Computed values

Crystal & Case & Functional & Remark & Minimum energy thermochemically required for the reaction at 0 K [eV] \\
\hline
gas-phase dissociative electron attachment e⁻ + RuCp(CO) → RuCp⁻ + CO & - & B2GP-PLYP-D3(BJ)//ωB97X-D3(BJ) & not checked against measurements; a ground state's spin is unsure & 2.09 \\
the gas-phase dissociative ionization e⁻ + GaH3(NMe3) → GaH3 + NMe3⁺ + 2 e⁻ & - & B2GP-PLYP-D3(BJ)//ωB97X-D3(BJ) & not checked against measurements & 8.84 \\
the gas-phase dissociative electron attachment e⁻ + TiH(NHMe)3 → Ti(NHMe)3 + H⁻ & - & ωB97M-V//ωB97X-D3(BJ) & not checked against measurements & 1.91 \\
the gas-phase ion-pair formation e⁻ + Co(NH2)(chd) → Co(chd)⁺ + NH2⁻ + e⁻ & chd: 1,3-cyclohexadiene & ωB97M-V//ωB97X-D3(BJ) & not checked against measurements; a ground state's spin is unsure & 8.47 \\
gas-phase dissociative ionization e⁻ + Sn(OMe) → Sn + OCH3⁺ (rearranged) + 2 e⁻ & - & B2GP-PLYP-D3(BJ)//ωB97X-D3(BJ) & not checked against measurements; an atom's spin-orbit lowering may be too small & 10.37 \\
neutral loss of OH on electron ionization of gaseous B(OH)2 (products: B(OH)⁺ + OH + 2 e⁻) & - & PBE0-D3(BJ)//ωB97X-D3(BJ) & not checked against measurements & 13.87 \\
the gas-phase dissociative ionization e⁻ + CF3OCF3 → CF3OCF2 + F⁺ + 2 e⁻ & parent molecule: bis(trifluoromethyl) ether & PBE0-D3(BJ)//ωB97X-D3(BJ) & - & 22.65 \\
the gas-phase ion-pair formation e⁻ + SiOFBr → SiFBr⁺ + O⁻ + e⁻ & - & B2GP-PLYP-D3(BJ)//ωB97X-D3(BJ) & not checked against measurements & 13.78 \\
gas-phase dissociative electron attachment e⁻ + Ru(Me-amd)2(CO)2 → Ru(Me-amd)(CO)2 + Me-amd⁻ & Me-amd: N,N'-dimethylacetamidinato & PBE0-D3(BJ)//ωB97X-D3(BJ) & not checked against measurements & 1.39 \\
the gas-phase ion-pair formation e⁻ + ZnCl2(PH3) → ZnCl2⁻ + PH3⁺ + e⁻ & - & r²SCAN-D4//ωB97X-D3(BJ) & not checked against measurements & 8.93 \\
gas-phase dissociative ionization e⁻ + AlMe2(iPr) → AlMe(iPr) + CH3⁺ + 2 e⁻ & - & CCSD(T)//ωB97X-D3(BJ) & not checked against measurements & 13.33 \\
dissociative ionization of gaseous NO3 into NO2 + O⁺ + 2 e⁻ by electron impact & parent molecule: the neutral radical of the nitrato ligand & PBE0-D3(BJ)//ωB97X-D3(BJ) & not checked against measurements & 16.05 \\